Compound & Space group & System & Theory & Remark & Result \\
\hline
orthorhombic YF$_3$ & - & V$_{\mathrm{F}}$-mediated O$_{\mathrm{F}}$ diffusion, neutral & DFT-r2SCAN & - & E$_{mig}$ for 3D diffusion 0.49 eV; highest solute-jump saddle-point energy E$_{sp}$ 0.47 eV \\
Cd2(SO4)(OH)2 & C2/c & V on Cd's site & DFT-HSE06 & - & (2+/+) double donor level above the valence band 0.80 eV; (2+/+) double donor level below the conduction band 3.77 eV; (+/0) donor level above the valence band 3.33 eV; (+/0) donor level below the conduction band 1.25 eV \\
hexagonal La$_2$O$_3$ & No. 164 & Y substituting for La next to an O-site vacancy & PBE0 & - & pairing energy (positive if bound) for Y$_{\mathrm{La}}^{×}$ + V$_{\mathrm{O}}^{••}$ ⇌ (Y$_{\mathrm{La}}$-V$_{\mathrm{O}}$)$^{••}$ 0.39 eV; pairing energy (positive if bound) for Y$_{\mathrm{La}}^{×}$ + V$_{\mathrm{O}}^{•}$ ⇌ (Y$_{\mathrm{La}}$-V$_{\mathrm{O}}$)$^{•}$ 0.13 eV; pairing energy (positive if bound) for Y$_{\mathrm{La}}^{×}$ + V$_{\mathrm{O}}^{×}$ ⇌ (Y$_{\mathrm{La}}$-V$_{\mathrm{O}}$)$^{×}$ 0.12 eV; pairing energy (positive if bound) for Y$_{\mathrm{La}}^{×}$ + V$_{\mathrm{O}}$′′ ⇌ (Y$_{\mathrm{La}}$-V$_{\mathrm{O}}$)′′ 0.05 eV \\
Bi₂ZnSr(101) & I4/mmm & top layer Bi, then Zn & r2SCAN+rVV10 & - & vacuum work function 3.43 eV \\
Cs$_4$MnAs$_2$S$_8$ & No. 2 & (001) face, Cs termination above 2 S, from the bulk band edges & DFT-HSE06 & - & ionization potential 4.08 eV \\
double perovskite NaCa$_2$IO$_6$ & - & Cl substituting for O, site 4e at 0.26 0.73 0.43 & r2SCAN with HSE06 band edges & - & FWHM at room temperature of the luminescence from hole capture by a centre of charge 0 0.75 eV \\
langasite-type La$_3$Ga$_5$HfO$_{14}$ & - & (10-10) face, O termination above GaO, from the bulk band edges & DFT-r2SCAN & - & ionization potential 6.92 eV \\
Na$_4$CdU$_3$N$_8$ & No. 166 & N-site vacancy, site 18h at 0.15 0.85 0.1 & r2SCAN with HSE06 band edges & - & zero-phonon line (ZPL) for electron capture at q = +2 1.25 eV; E$_{rel}$ (e⁻ capture at q = +2) 0.43 eV; average phonon energy for electron capture in charge state +2 38 meV; classical NMP barrier (e⁻ capture, initial charge state +2) 0.39 eV; peak photon energy emitted if electron capture by the +2 charge state is radiative 0.82 eV; full width at half maximum of the emission band at room temperature for electron capture at charge +2 0.38 eV \\
monoclinic ZrO$_2$ & - & S diffusing interstitially, +2 charge state & DFT-r2SCAN & - & E$_m$ in the (1 0 0) plane 2.39 eV; E$_m$ (3D, upper bound) 3.03 eV \\
wurtzite BeO & - & F substituting for O next to F substituting for O & DFT-HSE06 & F_O–F_O(-3) may not be converged; F_O–F_O(-4) may not be converged; the host may rearrange around F_O–F_O(-4) & (3-/4-) transition level above the valence band 8.66 eV; (3-/4-) transition level below the conduction band 0.92 eV \\
HgBeS$_2$ & No. 33 & Eu substituting for Hg & r2SCAN with HSE06 band edges & - & (+/0) donor level above the valence band 0.89 eV; (+/0) donor level below the conduction band 1.69 eV \\
Y$_7$Ru$_2$Te$_2$ & No. 44 & (001) face, 2 Y termination above Y & DFT-r2SCAN & - & vacuum work function 2.91 eV \\